Computed values

At the r²SCAN level, Ba8RhPd2In intermetallic (P2/m) shows an ω_p of 1.53 eV, a √⟨v_F²⟩ of 2.72 ×10⁵ m/s, a ρ_0λ product of 60.3 ×10⁻¹⁶ Ω m², a ħω_p,min of 1.37 eV, a largest principal value of ω_p of 1.79 eV and a ρλ product along the best axis of 43.8 ×10⁻¹⁶ Ω m².
At the r²SCAN level, Ba2PdPaO6 (barium palladium protactinium oxide) (P4/mmm) shows an imaginary part of the interband dielectric function at 0.5 eV of 0.83, an imaginary part of the interband dielectric function at 0.75 eV of 4.1, an imaginary part of the interband dielectric function at 1 eV of 4.2, an imaginary part of the interband dielectric function at 1.25 eV of 3.5, an imaginary part of the interband dielectric function at 1.5 eV of 2.5 and an imaginary part of the interband dielectric function at 2 eV of 0.85.
According to r2SCAN+U, TlCoF4 (C2/c) has a m_e* of 32.00 m_e.
According to r²SCAN, SrAg4Zn intermetallic (P-6m2) has a V/N of 21.1 Å³ per atom.
At the r²SCAN level, ZnSc6S4 (zinc scandium sulfide) (Cmcm) shows an elastic tensor component C44 of 40.2 GPa, an elastic tensor component C55 of 54.6 GPa and an elastic tensor component C66 of 84.2 GPa.
At the r²SCAN level, Zn2GaTaN4 (zinc gallium tantalum nitride) (Pmn2_1) shows an elastic tensor component C11 of 295 GPa, an elastic tensor component C12 of 129 GPa, an elastic tensor component C13 of 115 GPa, an elastic tensor component C22 of 267 GPa, an elastic tensor component C23 of 112 GPa and an elastic tensor component C33 of 279 GPa.
At the r2SCAN+rVV10 shifted to the HSE06 gap level, C18H38N4O8 (P-1) shows a photon energy at which the direct absorption coefficient reaches 1 μm⁻¹ of 6.82 eV, a calculated optical absorption onset relative to E_g of 0.13 eV, a photon energy at which the direct absorption coefficient reaches 10 μm⁻¹ of 7.44 eV, an absorption coefficient at 589 nm from direct transitions of 0.00 per μm and a maximum theoretical PV efficiency for a 0.5-micrometer-thick absorber (direct absorption only) of 0.0 %.
According to HSE, Rb3TlPu2Se6 (rubidium thallium plutonium selenide) (C2/m) has a calculated smallest valence-to-conduction band separation at the same k-point of 0.61 eV.
At the r2SCAN+U level, Li12Mn2O9 (P1) shows an electron density-of-states effective mass of 8.0 m_e, a N_C (300 K) of 5.7e+20 cm⁻³, a ΔE to next CB (same spin) of 0.13 eV, an energy separation to the opposite-spin conduction band minimum of 1.82 eV, an effective mass (holes) of 15 m_e and a density-of-states mass m_d* for holes of 8.0 m_e.
According to r2SCAN+rVV10, SrCaMnSe3 (strontium calcium manganese selenide) (Pnma) has a Mn 3d electron count per atom (filled states) of 5.4, a centre of gravity of the occupied Mn 3d states with respect to the top of the valence band of -2.58 eV, a Se 4p electron count per atom (filled states) of 5.3 and a centre of gravity of the occupied Se 4p states with respect to the top of the valence band of -2.26 eV.
According to r²SCAN, Ti4Ir3Pd (Pmma) has a CIELAB lightness of 77, an a* (CIELAB colour) of 2, a CIELAB b* (+ yellow, − blue) of 2 and a CIELAB chroma of 3.
At the r²SCAN level, Ru2InSn intermetallic (Fm-3m) shows a mean Bader atomic volume of ruthenium of 17.7 Å^3, a mean Bader atomic volume of indium of 14.3 Å^3 and a mean Bader atomic volume of tin of 15.7 Å^3.